DFT results

When an adlayer of MeCp on Ir(111) (1.61 nm² cell) is calculated with optB88-vdW//rev-vdW-DF2 (remark: not checked against measurements), the average formation energy per adsorbate at a coverage of 0.6 nm⁻², relative to gas-phase CH4 and H2 is 4.16 eV, the average formation energy per adsorbate at a coverage of 1.2 nm⁻², relative to gas-phase CH4 and H2 is 4.26 eV, the average formation energy per adsorbate at a coverage of 1.9 nm⁻², relative to gas-phase CH4 and H2 is 4.35 eV, the average formation energy per adsorbate at a coverage of 2.5 nm⁻², relative to gas-phase CH4 and H2 is 4.41 eV and the average formation energy per adsorbate at a coverage of 3.1 nm⁻², relative to gas-phase CH4 and H2 is 4.99 eV. When CH3C(ads) on Ni(111) (supercell area of 0.85 nm²) is calculated with optB88-vdW//rev-vdW-DF2 (remark: not checked against measurements), the average formation energy per adsorbate at a coverage of 9.4 nm⁻², relative to gas-phase CH4 and H2 is 1.59 eV and the average formation energy per adsorbate at a coverage of 10.6 nm⁻², relative to gas-phase CH4 and H2 is 1.89 eV. We ran r²SCAN+rVV10//rev-vdW-DF2 on the CH3C overlayer on C54 TiSi2(131) (mixed Si/Ti termination, a < b < c) (supercell area of 1.11 nm²) (remark: not checked against measurements) and found that its average formation energy per adsorbate at a coverage of 8.1 nm⁻², relative to gas-phase CH4 and H2 is 1.81 eV, its average formation energy per adsorbate at a coverage of 9.0 nm⁻², relative to gas-phase CH4 and H2 is 2.01 eV and its average formation energy per adsorbate at a coverage of 10.0 nm⁻², relative to gas-phase CH4 and H2 is 2.17 eV. When an adlayer of TiCp on Al-terminated γ-TiAl(110) (supercell area of 1.37 nm²) is calculated with RPBE//rev-vdW-DF2 (remark: not checked against measurements; at best metastable in rev-vdW-DF2), the mean reaction energy per adsorbate for forming the adlayer from Ti(s), CH4(g) and H2(g), at 5.1 nm⁻² is 6.61 eV. When Al(CH3)(ads) on Ru(0001) (supercell area of 1.02 nm²) is calculated with RPBE//rev-vdW-DF2 (remark: not checked against measurements; at best metastable in rev-vdW-DF2; a forced packing, past saturation), the mean reaction energy per adsorbate for forming the adlayer from Al(s), CH4(g) and H2(g), at 12.8 nm⁻² is 0.71 eV and the mean reaction energy per adsorbate for forming the adlayer from Al(s), CH4(g) and H2(g), at 13.8 nm⁻² is 1.18 eV. When PtSi(011) (Si termination, axes b < a < c) with a CH adlayer (supercell area of 1.58 nm²) is calculated with rev-vdW-DF2 (remark: not checked against measurements; the surface itself rearranges), the average formation energy per adsorbate at a coverage of 7.6 nm⁻², relative to gas-phase CH4 and H2 is 1.80 eV, the average formation energy per adsorbate at a coverage of 8.2 nm⁻², relative to gas-phase CH4 and H2 is 1.87 eV and the average formation energy per adsorbate at a coverage of 10.1 nm⁻², relative to gas-phase CH4 and H2 is 1.96 eV. When an adlayer of NH on Rh(211) (1.07 nm² cell) is calculated with optB88-vdW//rev-vdW-DF2, the average formation energy per adsorbate at a coverage of 13.1 nm⁻², relative to gas-phase NH3 and H2 is 0.47 eV, the average formation energy per adsorbate at a coverage of 15.0 nm⁻², relative to gas-phase NH3 and H2 is 0.56 eV and the average formation energy per adsorbate at a coverage of 16.9 nm⁻², relative to gas-phase NH3 and H2 is 0.71 eV. When an adlayer of atomic I on Si-terminated NiSi2(111) (1.15 nm² cell) is calculated with optB88-vdW//rev-vdW-DF2 (remark: not checked against measurements), the mean formation energy per adsorbate at 0.9 per nm², against I2(g) is -1.43 eV, the mean formation energy per adsorbate at 1.7 per nm², against I2(g) is -1.45 eV, the mean formation energy per adsorbate at 2.6 per nm², against I2(g) is -1.44 eV, the mean formation energy per adsorbate at 3.5 per nm², against I2(g) is -1.38 eV, the mean formation energy per adsorbate at 4.3 per nm², against I2(g) is -1.33 eV and the mean formation energy per adsorbate at 5.2 per nm², against I2(g) is -1.28 eV. When an adlayer of TaCp on Si-terminated TaSi2(10-12) (supercell area of 1.53 nm²) is calculated with RPBE//rev-vdW-DF2 (remark: not checked against measurements; the surface itself rearranges), the mean reaction energy per adsorbate for forming the adlayer from Ta(s), CH4(g) and H2(g), at 2.0 nm⁻² is 5.02 eV, the mean reaction energy per adsorbate for forming the adlayer from Ta(s), CH4(g) and H2(g), at 2.6 nm⁻² is 5.26 eV, the mean reaction energy per adsorbate for forming the adlayer from Ta(s), CH4(g) and H2(g), at 3.3 nm⁻² is 5.63 eV and the mean reaction energy per adsorbate for forming the adlayer from Ta(s), CH4(g) and H2(g), at 3.9 nm⁻² is 6.08 eV. We ran r²SCAN+rVV10//rev-vdW-DF2 on CH overlayer on Ti5Si3(0001) with both Si and Ti exposed (supercell area of 1.44 nm²) (remark: not checked against measurements; the surface itself rearranges; run without spin, with rev-vdW-DF2's change with spin added; the program warned about an electronic state) and found that its average formation energy per adsorbate at a coverage of 9.7 nm⁻², relative to gas-phase CH4 and H2 is 1.29 eV. When an adlayer of atomic Si on Si-terminated Mo5Si3(110) (1.01 nm² cell) is calculated with RPBE//rev-vdW-DF2 (remark: not checked against measurements; at best metastable in rev-vdW-DF2; lies above a mixture of thinner and denser layers in rev-vdW-DF2), the average formation energy per adsorbate at a coverage of 15.9 nm⁻², relative to gas-phase SiH4 and H2 is 0.14 eV. We ran optB88-vdW//rev-vdW-DF2 on iodine adatom layer on the silicon-terminated NbSi2(10-12) surface (supercell area of 1.53 nm²) (remark: not checked against measurements; the surface itself rearranges; at best metastable in rev-vdW-DF2) and found that its mean formation energy per adsorbate at 8.5 per nm², against I2(g) is -1.06 eV. When the SiF adlayer on the Si-terminated HfSi(210) surface (b < c < a) (supercell area of 1.07 nm²) is calculated with r²SCAN+rVV10//rev-vdW-DF2 (remark: not checked against measurements), the ΔE_f per adsorbate at θ = 3.7 nm⁻² (ref. HF(g), SiH4(g), H2(g)) is -1.52 eV, the ΔE_f per adsorbate at θ = 7.5 nm⁻² (ref. HF(g), SiH4(g), H2(g)) is -1.49 eV, the ΔE_f per adsorbate at θ = 9.4 nm⁻² (ref. HF(g), SiH4(g), H2(g)) is -1.44 eV, the ΔE_f per adsorbate at θ = 11.2 nm⁻² (ref. HF(g), SiH4(g), H2(g)) is -1.39 eV, the ΔE_f per adsorbate at θ = 12.2 nm⁻² (ref. HF(g), SiH4(g), H2(g)) is -1.35 eV and the ΔE_f per adsorbate at θ = 13.1 nm⁻² (ref. HF(g), SiH4(g), H2(g)) is -1.28 eV. When an adlayer of Cp on Si-terminated tetragonal WSi2(112) (1.24 nm² cell) is calculated with r²SCAN+rVV10//rev-vdW-DF2 (remark: not checked against measurements; the surface itself rearranges; a forced packing, past saturation), the average formation energy per adsorbate at a coverage of 5.6 nm⁻², relative to gas-phase CH4 and H2 is 6.53 eV and the average formation energy per adsorbate at a coverage of 6.4 nm⁻², relative to gas-phase CH4 and H2 is 7.06 eV. We ran rev-vdW-DF2 on C2H5 adlayer on Al-terminated Al3Ta(110) (supercell area of 1.4 nm²) (remark: not checked against measurements) and found that its average formation energy per adsorbate at a coverage of 6.5 nm⁻², relative to gas-phase CH4 and H2 is 1.27 eV and its average formation energy per adsorbate at a coverage of 7.2 nm⁻², relative to gas-phase CH4 and H2 is 1.44 eV. When an adlayer of acac on Al-terminated RuAl(100) (1.07 nm² cell, acac: acetylacetonate) is calculated with rev-vdW-DF2 (remark: not checked against measurements; lies above a mixture of thinner and denser layers in rev-vdW-DF2), the ΔE_f per adsorbate at θ = 1.9 nm⁻² (ref. CH4(g), H2O(g), H2(g)) is 2.85 eV. We ran rev-vdW-DF2 on NH overlayer on CsCl-structured RuSi(110) with both Ru and Si exposed (supercell area of 0.97 nm²) (remark: not checked against measurements; lies above a mixture of thinner and denser layers in rev-vdW-DF2) and found that its average formation energy per adsorbate at a coverage of 6.2 nm⁻², relative to gas-phase NH3 and H2 is -0.03 eV and its average formation energy per adsorbate at a coverage of 8.2 nm⁻², relative to gas-phase NH3 and H2 is 0.00 eV. When CN/θ-CuAl2(001), Al-terminated surface (supercell area of 1.46 nm²) is calculated with RPBE//rev-vdW-DF2 (remark: not checked against measurements), the ΔE_f per adsorbate at θ = 0.7 nm⁻² (ref. CH4(g), NH3(g), H2(g)) is 2.54 eV and the ΔE_f per adsorbate at θ = 2.7 nm⁻² (ref. CH4(g), NH3(g), H2(g)) is 2.62 eV. We ran rev-vdW-DF2 on the (CH3)3CN adlayer on the Mo/N-terminated β-Mo2N(001) surface (supercell area of 1.62 nm²) (remark: not checked against measurements) and found that its ΔE_f per adsorbate at θ = 0.6 nm⁻² (ref. CH4(g), NH3(g), H2(g)) is 1.35 eV, its ΔE_f per adsorbate at θ = 1.2 nm⁻² (ref. CH4(g), NH3(g), H2(g)) is 1.36 eV, its ΔE_f per adsorbate at θ = 1.9 nm⁻² (ref. CH4(g), NH3(g), H2(g)) is 1.39 eV, its ΔE_f per adsorbate at θ = 2.5 nm⁻² (ref. CH4(g), NH3(g), H2(g)) is 1.62 eV, its ΔE_f per adsorbate at θ = 3.1 nm⁻² (ref. CH4(g), NH3(g), H2(g)) is 1.77 eV and its ΔE_f per adsorbate at θ = 3.7 nm⁻² (ref. CH4(g), NH3(g), H2(g)) is 1.86 eV. We ran r²SCAN+rVV10//rev-vdW-DF2 on BH(ads) on W(110) (supercell area of 1.14 nm²) and found that its average formation energy per adsorbate at a coverage of 0.9 nm⁻², relative to gas-phase BH3 and H2 is -2.13 eV, its average formation energy per adsorbate at a coverage of 5.3 nm⁻², relative to gas-phase BH3 and H2 is -2.33 eV, its average formation energy per adsorbate at a coverage of 7.9 nm⁻², relative to gas-phase BH3 and H2 is -2.25 eV, its average formation energy per adsorbate at a coverage of 14.1 nm⁻², relative to gas-phase BH3 and H2 is -2.14 eV, its average formation energy per adsorbate at a coverage of 16.7 nm⁻², relative to gas-phase BH3 and H2 is -1.97 eV and its average formation energy per adsorbate at a coverage of 19.3 nm⁻², relative to gas-phase BH3 and H2 is -1.83 eV. When Al(CH3) overlayer on Al3Sc(111) with both Al and Sc exposed (supercell area of 1.16 nm²) is calculated with optB88-vdW//rev-vdW-DF2 (remark: not checked against measurements; at best metastable in rev-vdW-DF2; a forced packing, past saturation), the mean reaction energy per adsorbate for forming the adlayer from Al(s), CH4(g) and H2(g), at 11.2 nm⁻² is 0.58 eV. When CH2CHCH2 adsorbed on Ni-terminated δ-Ni2Si(100) (axes b < a < c) (supercell area of 1.05 nm²) is calculated with r²SCAN+rVV10//rev-vdW-DF2 (remark: not checked against measurements), the average formation energy per adsorbate at a coverage of 6.7 nm⁻², relative to gas-phase CH4 and H2 is 3.25 eV. When an adlayer of CHC on Hf/N-terminated HfN(100) (1.03 nm² cell) is calculated with RPBE//rev-vdW-DF2 (remark: not checked against measurements; the surface itself rearranges; at best metastable in rev-vdW-DF2; the program warned about an electronic state), the average formation energy per adsorbate at a coverage of 11.7 nm⁻², relative to gas-phase CH4 and H2 is 4.58 eV. When the CN overlayer on NiSi(010) (mixed Ni/Si termination, b < a < c) (supercell area of 1.16 nm²) is calculated with optB88-vdW//rev-vdW-DF2 (remark: not checked against measurements; the surface itself rearranges), the ΔE_f per adsorbate at θ = 3.5 nm⁻² (ref. CH4(g), NH3(g), H2(g)) is 1.95 eV. We ran optB88-vdW//rev-vdW-DF2 on an adlayer of iPr-amd on Co/Si-terminated CoSi2(110) (1.62 nm² cell, iPr-amd: N,N'-diisopropylacetamidinate) (remark: not checked against measurements; a forced packing, past saturation) and found that its ΔE_f per adsorbate at θ = 2.5 nm⁻² (ref. CH4(g), NH3(g), H2(g)) is 6.13 eV. We ran rev-vdW-DF2 on an amidinate adlayer of MeC(NMe)2 on CoAl(110) terminated by both Al and Co (1.6 nm² cell, Me-amd: N,N'-dimethylacetamidinate) (remark: not checked against measurements) and found that its ΔE_f per adsorbate at θ = 0.6 nm⁻² (ref. CH4(g), NH3(g), H2(g)) is 2.79 eV, its ΔE_f per adsorbate at θ = 1.9 nm⁻² (ref. CH4(g), NH3(g), H2(g)) is 2.83 eV, its ΔE_f per adsorbate at θ = 2.5 nm⁻² (ref. CH4(g), NH3(g), H2(g)) is 2.88 eV, its ΔE_f per adsorbate at θ = 3.1 nm⁻² (ref. CH4(g), NH3(g), H2(g)) is 3.02 eV and its ΔE_f per adsorbate at θ = 3.8 nm⁻² (ref. CH4(g), NH3(g), H2(g)) is 3.32 eV. We ran r²SCAN+rVV10//rev-vdW-DF2 on an adlayer of MeCp on Si-terminated ZrSi2(021) (axes c < a < b) (supercell area of 1.53 nm²) (remark: not checked against measurements) and found that its average formation energy per adsorbate at a coverage of 0.7 nm⁻², relative to gas-phase CH4 and H2 is 6.13 eV, its average formation energy per adsorbate at a coverage of 1.3 nm⁻², relative to gas-phase CH4 and H2 is 6.15 eV, its average formation energy per adsorbate at a coverage of 2.0 nm⁻², relative to gas-phase CH4 and H2 is 6.32 eV, its average formation energy per adsorbate at a coverage of 2.6 nm⁻², relative to gas-phase CH4 and H2 is 6.46 eV, its average formation energy per adsorbate at a coverage of 3.3 nm⁻², relative to gas-phase CH4 and H2 is 6.55 eV and its average formation energy per adsorbate at a coverage of 3.9 nm⁻², relative to gas-phase CH4 and H2 is 6.76 eV. When an adlayer of acac on Mo(111) (1.55 nm² cell, acac: acetylacetonate) is calculated with rev-vdW-DF2 (remark: not checked against measurements; a forced packing, past saturation), the ΔE_f per adsorbate at θ = 4.5 nm⁻² (ref. CH4(g), H2O(g), H2(g)) is 3.83 eV. We ran rev-vdW-DF2 on an ethylcyclopentadienyl adlayer on the mixed Co/Si-terminated CoSi(100) surface (supercell area of 1.56 nm²) (remark: not checked against measurements) and found that its average formation energy per adsorbate at a coverage of 0.6 nm⁻², relative to gas-phase CH4 and H2 is 5.59 eV, its average formation energy per adsorbate at a coverage of 1.3 nm⁻², relative to gas-phase CH4 and H2 is 5.58 eV, its average formation energy per adsorbate at a coverage of 1.9 nm⁻², relative to gas-phase CH4 and H2 is 5.66 eV, its average formation energy per adsorbate at a coverage of 2.6 nm⁻², relative to gas-phase CH4 and H2 is 5.75 eV and its average formation energy per adsorbate at a coverage of 3.8 nm⁻², relative to gas-phase CH4 and H2 is 6.37 eV. When a layer of atomically adsorbed chlorine on the (110) face of tetragonal MoSi2 terminated by molybdenum and silicon (supercell area of 1.25 nm²) is calculated with RPBE//rev-vdW-DF2 (remark: not checked against measurements; at best metastable in rev-vdW-DF2), the mean formation energy per adsorbate at 12.8 per nm², against Cl2(g) is -0.70 eV. When molybdenum adatom layer on the silicon-terminated Mo3Si(110) surface (supercell area of 1.35 nm²) is calculated with optB88-vdW//rev-vdW-DF2 (remark: not checked against measurements; at best metastable in rev-vdW-DF2), the integral formation energy per adsorbate at 18.5 nm⁻², Mo(s) reference is 0.47 eV. We ran rev-vdW-DF2 on NH2(ads) on Pt(111) (supercell area of 1.29 nm²) (remark: the surface itself rearranges) and found that its average formation energy per adsorbate at a coverage of 7.8 nm⁻², relative to gas-phase NH3 and H2 is 0.21 eV.